| Compound | Symmetry | System | Method | Remark | Result |
|---|---|---|---|---|---|
| ReMoS₄ | - | two-dimensional crystal | GGA-PBEsol | - | average DOS within approximately ±0.2 eV of the Fermi level 0.494 states/eV per atom |
| cubic columbium carbide | - | in the unit cell of NbN | GGA-PBE | - | average DOS within approximately ±0.2 eV of the Fermi level 0.354 states/eV per atom |
| Fe₂CoNi | Fm-3m | - | r²SCAN | - | average DOS within approximately ±0.2 eV of the Fermi level 1.255 states/eV per atom; Fermi velocity averaged over the Fermi surface 2.567 10⁵ m/s; spin polarization near the Fermi level -78.47 %; maximum local spin moment 3.034 μ_B |
| V₂W₃C₂N₃ | Pm | under biaxial strain of -3% in the (001) plane | DFT-LDA | - | average DOS within approximately ±0.2 eV of the Fermi level 0.171 states/eV per atom; average in-plane stress (tensile positive) -30.87 GPa |
| Ti₄ZnPbC₂ | P-6m2 | -3% strain applied along the [11-20] axis | GGA-PBE | doubtful: the average over energy may be far from the value at the Fermi level itself, and can even change the other way | average DOS within approximately ±0.2 eV of the Fermi level 0.475 states/eV per atom |
| CaTaNb2O6 | Amm2 | - | GGA-PBE | - | average DOS within approximately ±0.2 eV of the Fermi level 0.320 states/eV per atom |
| AlTaRuCo₅ | Pmm2 | - | GGA-PBEsol | - | average DOS within approximately ±0.2 eV of the Fermi level 1.319 states/eV per atom; spin polarization near the Fermi level -23.62 %; maximum local spin moment 0.768 μ_B |
| CsCl-type SiRu | Pm-3m | - | optB88-vdW | doubtful | average DOS within approximately ±0.2 eV of the Fermi level 0.123 states/eV per atom |
| BaSrHfNbO₆ | F-43m | - | GGA-PBEsol | - | average DOS within approximately ±0.2 eV of the Fermi level 0.226 states/eV per atom |
| In₂Ga₂N₃As | P3m1 | pressure: 1 GPa | DFT-LDA | doubtful: the k-mesh, or the interpolation on it, may be too coarse | average DOS within approximately ±0.2 eV of the Fermi level 0.198 states/eV per atom |
| ZrMoS₄ | P-6m2 | under biaxial strain of +1% in the (0001) plane | rev-vdW-DF2 | doubtful | average DOS within approximately ±0.2 eV of the Fermi level 0.179 states/eV per atom |
| Pd₂Pt₂GeSi | P-6m2 | in the unit cell of Pd₂Ni₂GeSi | BLYP | - | average DOS within approximately ±0.2 eV of the Fermi level 0.449 states/eV per atom |
| CoPt2RuSi4 | Pm | at 4.5 GPa | GGA-PBEsol | - | average DOS within approximately ±0.2 eV of the Fermi level 0.302 states/eV per atom; maximum local spin moment 0.034 μ_B |
| Pb2Si3C3Sn2 | P3m1 | - | optB88-vdW | - | average DOS within approximately ±0.2 eV of the Fermi level 0.359 states/eV per atom |
| InGaNSb | Pmm2 | - | r2SCAN+rVV10 | - | average DOS within approximately ±0.2 eV of the Fermi level 0.276 states/eV per atom; Fermi velocity averaged over the Fermi surface 7.751 10⁵ m/s |
| yttrium monotelluride | P-6m2 | under biaxial strain of +0.75% in the (0001) plane | GGA-PBEsol | - | average DOS within approximately ±0.2 eV of the Fermi level 1.363 states/eV per atom; Fermi velocity averaged over the Fermi surface 2.662 10⁵ m/s |